First-principles data

1. TaV2N (C2/m), (010) surface, 8.7 Å film: r2SCAN meta-GGA mean distance to the closest neighbouring atom 2.009 Å, film thickness measured between the outermost atomic centers 6.751 Å, shortest interatomic distance d_min 1.943 Å
2. Zr10AlSnSb4 (C2), V(Zr)^{0} defect (6-fold site), 32-atom supercell, referenced to the pure elements: r2SCAN meta-GGA formation energy 1.63 eV
3. MnBiO4, (110) film, about 8 Å thick (on the ordered crystal's own axes), with Se for the outermost O: GGA-PBEsol workfunction 5.21 eV
4. CeCu2Si2 (I4/mmm), (1 0 0) facet, 6.0 Å thick layer: DFT-LDA calculated band gap 0.00 eV [experiment: bulk CeCu2Si2 (I4/mmm): band gap = 0 eV (a metal, no gap)]